reactant complex (RC) for the insertion reaction InF3 + SiF2 → In(SiF3)F2 in the gas phase, singlet
functional: PW6B95-D3(BJ)//ωB97X-D3(BJ)
remark: not checked against measurements
enthalpy relative to the separated reactants at 298 K: -114.7 kJ/mol

bare Ru(0001), O atom (bonded to C, and to Ru of the surface) of intact adsorbed Ru(acac)3, coverage 0.63 per nm²
functional: r2SCAN+rVV10
remark: partly dissociated, with a bond stretched by over 18%
d(O–C): 1.30 Å
oxygen–ruthenium bond distance to the surface: 2.05 Å
height above the topmost non-hydrogen atom of the adsorbate-free surface: 2.0 Å